DFT results

* WS₂, 2D sheet, 2L, parallel orientation, S eclipsing S: revPBE computed minimum vertical band gap 1.921 eV
* IrPt (P6̄m2), (1,1) superlattice: PBEsol electronic density of states near the Fermi level (within about 0.4 eV) 1.560 states/eV per atom